Computed values

compound & symmetry & functional & remark & energy of mixing from In3GaTe2Se2 and Al3GaTe2Se2 in the R3m structure [meV/atom] \\
\hline
AlIn5Ga2Te4Se4 & Pm & r2SCAN+D4 & doubtful: it includes the strain energy of another functional's geometry & -3.509 \\